First-principles data

formula; symmetry; system; functional; remark; work function φ [eV]; lab value
TaWGe2Si2; P4/mmm; (110) surface, 4.6 Å film; r2SCAN; -; 4.48; -
CaPd4In2; P42/mnm; (100) facet, d_slab = 11.7 Å; r2SCAN+rVV10; -; 3.59; -
Co3PtNi2; -; (001) film, about 10 Å thick, with Cu for the outermost Co; r2SCAN; -; 4.70; -
V5Co8; R-3m; (10-11) facet, d_slab = 7.8 Å; PBEsol; doubtful: the cells may be in different spin or electronic states, so their differences needn't come from the stated change; 4.61; -
BaInSb; Pnma; (001) surface, 9.9 Å film; r2SCAN+D3(BJ)-ATM; doubtful; 3.55; -
Sc3PdNi2; P4/mmm; (101) surface, 12.0 Å film; HSE06; -; 3.40; -
ZrTiPdIn; P4mm; (110) facet, d_slab = 12.8 Å; rev-vdW-DF2; -; 4.23; -
EuHg; Pm-3m; (110) surface, 10.7 Å film; r2SCAN; -; 2.96; -
Sr (strontium); Im-3m; (111) facet, d_slab = 13.5 Å; PBEsol+D3(BJ); -; 2.48; Sr (fcc, Fm-3m): work function 2.59 eV
HfTiSi4; Pmma; (100) surface, 9.0 Å film; N12; -; 4.21; -
SrAgP; P63/mmc; (11-20) facet, d_slab = 6.5 Å; LDA; -; 3.96; -
NbAuAl; I4mm; (110) surface, 8.4 Å film; PBEsol; -; 4.31; -
HfZr2Zn3; P4/mmm; (110) facet, d_slab = 9.3 Å; PBEsol; -; 4.21; -
ZrNb3Al2C2; P3m1; (11-20) facet, d_slab = 4.7 Å; r2SCAN; -; 3.64; -
PdNi2Si4; R-3m; (10-11) surface, 12.6 Å film; vdW-DF-cx; -; 4.77; -
Hf2TiSe2Te4; -; two-dimensional crystal; r2SCAN; -; 5.08; -
Pd2CuIn; P3m1; (11-20) surface, 7.3 Å film; HISS; -; 4.40; -
CaRhNiSi2; I-4m2; (100) facet, d_slab = 4.0 Å; r2SCAN; -; 4.06; -
ScPt2Si; Cmcm; (110) facet, d_slab = 3.4 Å; r2SCAN; -; 2.76; -
CaY3; -; (0001) film, about 11 Å thick ({0001} on the underlying hexagonal axes), with La for the outermost Ca; LDA; -; 3.59; -
TiNi2Cu; P4/mmm; (110) surface, 6.4 Å film; r2SCAN+rVV10; -; 4.77; -
CrRh4; I4/m; (110) facet, d_slab = 4.2 Å; r2SCAN; -; 4.49; -
Y3PdIn2Al3; P-62m; (10-10) surface, 12.3 Å film; r2SCAN+SOC; -; 3.51; -
Zr5In3; Fmmm; (110) facet, d_slab = 10.2 Å; HSE12; -; 4.15; -
FeCoSi; P-62m; (10-10) facet, d_slab = 20.3 Å; HSE06; doubtful; 4.27; -
Ca2Pd6Sb; C2/m; (100) facet, d_slab = 14.2 Å; PBEsol; -; 3.95; -
HfTiNiSi2; I-4m2; (100) surface, 9.5 Å film; GAM; -; 3.90; -
Sc5RhAu4; P4/mmm; (110) facet, d_slab = 7.0 Å; r2SCAN+SOC; -; 3.59; -
Ti2TaIr; -; thin (110)-oriented layer, ~9 Å thick, outermost Ir replaced by Rh; r2SCAN; -; 4.35; -
Ru2Ir; P-3m1; (10-10) facet, d_slab = 9.4 Å; vdW-DF-cx; -; 5.21; -
Nb3IrPt2; P4/mmm; (101) facet, d_slab = 8.2 Å; PBEsol; -; 4.58; -
Fe2HfSi2; Pbcm; (010) facet, d_slab = 6.9 Å; vdW-DF-C09; doubtful; 4.08; -